Calculations on the (100) surface of IrPtGe2 [Pmn21] (7.4 Å film) with PBEsol yield a specific surface energy of 1.75 J m⁻².

Calculations on a neutral Hf vacancy in a sheet of Hf2SnS6 (27-atom cell) with HSE06 yield a computed maximum gap around the Fermi energy of 2.126 eV and a computed HOMO-LUMO energy gap ΔEHL of 2.126 eV.

With LDA (VWN), we obtain for the (110) surface of TaTiC2 [P4/mmm] (10.9 Å film) a density of states N(E) averaged over approximately EF ± 0.2 eV of 0.326 states/eV per atom.

Calculations on aluminum indium tungsten oxide (Al3In3WO12) [R3, #146] with MACE-MPA-0 (machine-learned potential) yield an average volume per atom of 11.3 Å³/atom.

Calculations on the (11-20) face of Ge3Si [P3m1, #156] (10.0 Å film, hydrogen-capped) with r²SCAN (remark: doubtful: it includes the strain energy of another functional's geometry) yield a surface energy γ relative to the bulk crystal and gas-phase H2 of 0.303 J m⁻².

Calculations on the (100) face of yttrium iron boride (YFe2B2) [I4/mmm, #139] (3.6 Å film) with vdW-DF-cx yield an E_vac − EF of 2.61 eV.

With PBE, we obtain for the (010) face of BiSb3Se2Te4 [Cm, #8] (8.4 Å film) an EA of 4.12 eV.

Calculations on neutral Cd on the Pd site (CdPd) in La2Pd2Cd intermetallic [P4/mbm, #127] (30-atom cell) with revPBE yield a density of states N(E) averaged over approximately EF ± 0.4 eV of 0.671 states/eV per atom.

With PET-OMAD-S (machine-learned potential), we obtain for Cd2HgSeTe2 [P3m1, #156] a polycrystalline shear modulus in the Voigt-Reuss-Hill approximation of 13.91 GPa, a Young's modulus (Voigt–Reuss–Hill average) of 37.69 GPa, a C11 of 66.76 GPa, a C12 of 34.27 GPa, a C13 of 29.01 GPa and a C33 of 71.43 GPa.

Calculations on TiVO4 [Cmmm] with PBEsol yield a density of states N(E) averaged over approximately EF ± 0.2 eV of 0.464 states/eV per atom, a degree of spin polarisation around EF of 97.30 % and a largest local spin magnetic moment μ_spin of 0.916 μB.

With PET-OMat-S (machine-learned potential), we obtain for Co2Pt3CuAl6 [Pmm2] an E_form of -0.70 eV per atom.

Calculations on O on the N site (ON) (next to 4 Nb and 2 Ta) in tantalum niobium nitride (Ta2NbN3) [Amm2, #38] (1 in 15) with PBEsol yield a length of lattice vector a of 2.871 angstrom, a b of 2.929 angstrom, a lattice parameter c of 15.21 angstrom, a mean dopant–neighbour distance over the 6 closest atoms of 2.236 angstrom and an atomic volume change ΔΩ/Ω0 of 0.083 %.